Calculated properties

According to RPBE//rev-vdW-DF2, breakdown of CH3N(C)CHC already adsorbed on cobalt (0001) into CH3NC* and CHC* has an intrinsic activation energy of the surface step, from the adsorbed reactant of 1.32 eV.

At the rev-vdW-DF2 level, the reaction chain-C6* → CCCC* + C2* on Ni-terminated δ-Ni2Si(100) (axes b < a < c) (chain-C6: a chain of bare carbon atoms) (remark: this method missed its lab check) shows an intrinsic activation energy of the surface step, from the adsorbed reactant of 1.44 eV.

According to optB88-vdW//rev-vdW-DF2, decomposition of surface-bound Ir(cyclo-CCH2CH2CHCHCH2CH2CH) to adsorbed Ir and adsorbed cyclo-CCH2CH2CHCHCH2CH2CH on iridium (211) (remark: the same calculation in rev-vdW-DF2 missed its lab check; a much lower path may exist) has an intrinsic activation energy of the surface step, from the adsorbed reactant of 1.72 eV.

At the optB88-vdW//rev-vdW-DF2 level, Mo(CH2CHCH2)* dissociation to Mo(CH2CCH2)* + H* at the (111) surface of molybdenum (remark: the same calculation in rev-vdW-DF2 missed its lab check) shows an intrinsic activation energy of the surface step, from the adsorbed reactant of 0.85 eV.

At the rev-vdW-DF2 level, the reaction CO2(a) → CO(a) + O(a) on RhSi(011) in the MnP structure with Si termination (axes b < a < c) (remark: this method missed its lab check) shows an intrinsic activation energy of the surface step, from the adsorbed reactant of 0.64 eV and an apparent activation energy relative to the gas-phase reactant of -0.12 eV.

According to r²SCAN+rVV10//rev-vdW-DF2, CHCHCHC(ads) → CHCHC(ads) + CH(ads) on NiSi(010) (Ni–Si termination, axis order b < a < c) (remark: the same calculation in rev-vdW-DF2 missed its lab check; the surface itself rearranges) has an intrinsic activation energy of the surface step, from the adsorbed reactant of 1.88 eV.

At the RPBE//rev-vdW-DF2 level, *Mo(NH2)F4 → *Mo(HF)(NH)F3 on β-Mo2N(001) (Mo/N termination) shows an intrinsic activation energy of the surface step, from the adsorbed reactant of 1.52 eV.

At the r²SCAN+rVV10//rev-vdW-DF2 level, the reaction SiF3* → SiF2* + F* on Si-terminated CoSi2(111) (remark: the same calculation in rev-vdW-DF2 missed its lab check) shows an intrinsic activation energy of the surface step, from the adsorbed reactant of 0.67 eV.